Ta3V3N4 (P4mm) / HSE / DOS near EF (about ±0.2 eV) 0.285 states/eV per atom
SnWS4 (Cm) / LDA / DOS near EF (about ±0.2 eV) 0.332 states/eV per atom
BaMgSn (P4/nmm) / GGA-PBEsol / DOS near EF (about ±0.2 eV) 0.173 states/eV per atom
Ca2YGa3 (P4/mmm) / r²SCAN / DOS near EF (about ±0.2 eV) 0.403 states/eV per atom / direction-averaged ωp 4.854 eV / bare in-plane plasma frequency ωp,ab 5.227 eV / ρ × λ (directional average) 16.37 10⁻¹⁶ Ω m² / basal-plane ρλ 14.24 10⁻¹⁶ Ω m² / ρλ along the c-axis 23.34 10⁻¹⁶ Ω m²
HfNbN2 (P-3m1), using the HfZrN2 cell parameters / r²SCAN / DOS near EF (about ±0.2 eV) 0.183 states/eV per atom
C40 VSi2 (P6222), -1% biaxial strain in the (11-20) plane / HSE / DOS near EF (about ±0.2 eV) 0.363 states/eV per atom / energy relative to the unstrained structure 4.096 meV/atom / mean in-plane normal stress in the tension-positive convention -5.448 GPa
MgYIr4 (F-43m) / HSE12s / DOS near EF (about ±0.2 eV) 0.700 states/eV per atom
Hf4GeC2S (P-6m2) / LDA / DOS near EF (about ±0.2 eV) 0.318 states/eV per atom
MgScAu2Si2 (P-6m2) / r²SCAN / DOS near EF (about ±0.2 eV) 0.313 states/eV per atom
Co8N (Fm-3m), +3% shear strain between [001] and [110] / HSE (remark: doubtful: the cells may be in different spin or electronic states, so their differences needn't come from the stated change) / DOS near EF (about ±0.2 eV) 0.184 states/eV per atom / spin polarisation of the electronic states near the Fermi level -1.07 % / maximum local spin moment 2.130 μ_B / energy relative to the unstrained structure -59.72 meV/atom / τ 3.010 GPa
DyCoSi3 (I4mm), using the DyIrSi3 cell parameters / GGA-PBEsol / DOS near EF (about ±0.2 eV) 1.724 states/eV per atom / spin polarisation of the electronic states near the Fermi level -82.31 % / maximum local spin moment 4.665 μ_B
TaNb3AsBi3 (Pmm2) / LAK / DOS near EF (about ±0.2 eV) 0.251 states/eV per atom